DFT results

Within mBEEF, In2AlAs2Sb in I-4m2 is found to have a mean electron mass of 0.04 m_e.
Within DFT (PBEsol), tetragonal Ag4TiS4 in I-42m, No. 121 is found to have a mean electron mass of 0.92 m_e.